DFT results

1. copper (Fm-3m), free-standing [110] nanowire (d = 0.76 nm), 10 atoms per unit cell: r²SCAN broken-bond fraction of the ideal bulk-truncated structure (bulk bonds ≤ 3.03 Å) 30 %, fraction of atoms with CN < CN_bulk in the ideal bulk-truncated structure 80 %
2. titanium trialuminide (I4/mmm), free-standing [110] nanowire (d = 0.61 nm), D022 structure, 10 atoms per repeat, as Al7Ti3: r²SCAN broken-bond fraction of the ideal bulk-truncated structure (bulk bonds ≤ 3.24 Å) 47 %, fraction of atoms with CN < CN_bulk in the ideal bulk-truncated structure 100 %
3. nickel monosilicide (Pnma), free-standing [010] nanowire (d = 0.43 nm), 4 atoms per unit cell, composition Ni2Si2: r²SCAN broken-bond fraction of the ideal bulk-truncated structure (bulk bonds ≤ 2.72 Å) 56 %, fraction of atoms with CN < CN_bulk in the ideal bulk-truncated structure 100 %
4. ruthenium monosilicide (Pm-3m), free-standing [100] nanowire (d = 0.57 nm), 6 atoms per unit cell, composition Ru3Si3: r²SCAN broken-bond fraction of the ideal bulk-truncated structure (bulk bonds ≤ 3.03 Å) 43 %, fraction of atoms with CN < CN_bulk in the ideal bulk-truncated structure 100 %